[r2SCAN meta-GGA] MoSi5Ge6 in P3m1 (remark: without LO-TO splitting): highest optical phonon frequency at Γ = 409 cm⁻¹
[PET-OMat-S (machine-learned potential)] La2TeSeH2 in P-6m2 (remark: without LO-TO splitting): highest optical phonon frequency at Γ = 937 cm⁻¹
[PET-OMat-S (machine-learned potential)] tetragonal Ag2CdSnSe4 in I-42m, tetragonal, (110) plane strained biaxially by +4.5% (remark: without LO-TO splitting): highest optical phonon frequency at Γ = 201 cm⁻¹
[r2SCAN meta-GGA] HfNb4 in C2/m (remark: without LO-TO splitting): highest optical phonon frequency at Γ = 174 cm⁻¹